Computed values

[optB86b-vdW] monoclinic TeSe2 (#12), uniaxial strain ε = +2% along [001] (remark: doubtful: it relaxed to a cell whose proportions differ from the given one's by over 8%): lowest optical phonon at the zone centre (negative if imaginary) = -65.04 cm⁻¹
[PBEsol] tetragonal TiCuGeSi (#129): lowest optical phonon at the zone centre (negative if imaginary) = 101.5 cm⁻¹, resistivity from phonons at 300 K (in the basal plane) = 20.99 μΩ cm, resistivity from phonons at 300 K (along c) = 30.32 μΩ cm, electron-phonon coupling constant λ = 0.379, electrons' mean free path at 300 K = 6.421 nm
[r²SCAN] cubic Ba2NaIn (#225): lowest optical phonon at the zone centre (negative if imaginary) = 41.13 cm⁻¹
[SevenNet-l3i5 (machine-learned potential)] orthorhombic Na3Br2Cl (#63): lowest optical phonon at the zone centre (negative if imaginary) = 63.08 cm⁻¹
[HSE06] Sn4S5 (I4/m): lowest optical phonon at the zone centre (negative if imaginary) = 51.11 cm⁻¹
[r²SCAN] rhombohedral cadmium cyanamide (#166), under biaxial strain of +0.5% in the (0001) plane: lowest optical phonon at the zone centre (negative if imaginary) = 191.7 cm⁻¹, mean electronic relative permittivity = 4.136, long-wavelength refractive index (mean over directions) = 2.034, birefringence (extraordinary less ordinary index) = 0.644
[PET-OMAD-S (machine-learned potential)] tetragonal Hf4PtPd (#123), [001] axis strained by +2.4%, remaining dimensions unchanged: lowest optical phonon at the zone centre (negative if imaginary) = 59.47 cm⁻¹
[SevenNet-0 (machine-learned potential)] tetragonal NdIrSi3 (#107), at the lattice parameters of NdCoSi3: lowest optical phonon at the zone centre (negative if imaginary) = 74.32 cm⁻¹